Simulation summary

r2SCAN+rVV10 run on Nb adatom on a free-standing 1H-MoS₂ monolayer with two neighbouring V_S2 column vacancies, top and bottom S missing in each, relaxed adsorption geometry finished: Bader charge of Nb = 0.92 e, Hirshfeld moment of Nb = 0.02 μB, net spin moment = 1 μB, shortest Nb-Mo distance = 2.52 Å, shortest Nb-S distance = 2.58 Å
r2SCAN+rVV10 run on Nb (single atom) / free-standing pristine hexagonal SiO₂ bilayer, relaxed adsorption geometry finished: Bader charge of Nb = 0.10 e, Hirshfeld moment of Nb = 4.63 μB, net spin moment = 5 μB, shortest Nb-O distance = 2.37 Å
r2SCAN on r2SCAN+rVV10 geometries run on Si(100)-p(2×2) (clean, buckled dimers), Nb atom (in Cl2Nb; bonded to 2 Cl, and to 3 Si of the surface) of reacted NbCl5 (split into Cl2Nb (on Si) and 3 × Cl (on Si)), coverage 0.85 × 10¹⁴ cm⁻² (remark: other products may be lower; less sure, as electrons probably drifted into a level that the hole pulls down) finished: Bader charge of Nb (with the core hole, counting its charge) = 0.96 e, adsorbate's gain of Bader electrons with the core hole (which overstates the charge transfer) = 1.11
r²SCAN run on Cu in Fm3̄m, substitutional Nb on the Cu site at the (111) intrinsic stacking fault finished: Bader charge of Nb (on the site nearest the fault plane) = 1.12 e, distance from Nb to its nearest atom (on the site nearest the fault plane) = 2.588 Å, Bader charge of Nb (far from the fault) = 1.10 e, distance from Nb to its nearest atom (far from the fault) = 2.588 Å, relaxation volume (far from the fault) = 8.2 Å³
r²SCAN run on Nb atom dissolved interstitially in amorphous TaN, starting positions at the largest voids, after relaxation, mean over sites (remark: a learned potential made the glass) finished: Bader charge of Nb (at rest) = 1.39 e, Bader volume of Nb (at rest) = 13.7 Å³, magnetic moment of Nb (at rest) = 0.0 μB, distance from Nb to its nearest atom (at rest) = 2.08 Å
r2SCAN on r2SCAN+rVV10 geometries run on hydroxylated α-cristobalite SiO₂(101) (single silanols, 4.9 OH/nm²), Nb atom (in C16H41N4Nb; bonded to 4 N, and to O of the surface) of reacted Nb(NtBu)(NEt2)3 (turned into C16H41N4Nb (with H2 from the slab, on O)), coverage 0.61 × 10¹⁴ cm⁻² (remark: other products may be lower) finished: Bader charge of Nb (ground state) = 2.40 e, Bader charge of Nb (with the core hole, counting its charge) = 2.20 e, adsorbate's gain of Bader electrons with the core hole (which overstates the charge transfer) = 0.20
r2SCAN+rVV10 run on one Nb atom on a free-standing octahedral (1T) HfSe₂ monolayer missing one Se atom from its upper face, adsorption geometry, approach from the underside finished: Bader charge of Nb = 0.59 e, shortest Nb-Se distance = 2.48 Å, shortest Nb-Hf distance = 2.95 Å
r2SCAN on r2SCAN+rVV10 geometries run on bare α-Al2O3(0001), Nb atom (in Cl4Nb; bonded to 4 Cl, and to 3 O of the surface) of reacted NbCl5 (split into Cl4Nb (on Al and O) and Cl (on Al)), coverage 0.73 per nm² (remark: other products may be lower) finished: Bader charge of Nb (ground state) = 2.52 e